Calculated properties

According to r2SCAN on HSE06 geometries, a complex of F incorporated on the O sublattice and Ti incorporated on the Hf sublattice in o-HfO2 (space group No. 29) (charge -1, spin 1, on the O site with 3 Hf at a mean 2.10 Å, about C1 symmetry, nucleus: Hf with 7 O at 2.06 to 2.23 Å, 3.32 Å from the atom with the most spin) (remark: hardly checked against measurements for such a metal; the electron may be partly the host's own; the isotropic part lacks core polarization) has an isotropic ¹⁷⁷Hf hyperfine coupling a of 2.42 MHz and an axial ¹⁷⁷Hf hyperfine coupling b (A∥ = a + 2b) of -0.20 MHz.